We ran DFT (r2SCAN) on YMg2Pt9 (R-3m) and found that its unscreened plasma frequency is 3.75 eV, its RMS Fermi velocity is 3.75 ×10⁵ m/s, its ρλ is 14.9 ×10⁻¹⁶ Ω m², its minimum plasma frequency is 2.59 eV, its maximum plasma energy ħω_p is 4.21 eV and its ρλ product along the best axis is 12.8 ×10⁻¹⁶ Ω m².

We ran r2SCAN+rVV10 on C10H12Br4CuN2 (C2/c) and found that its cell volume per atom is 12.9 Å3/atom.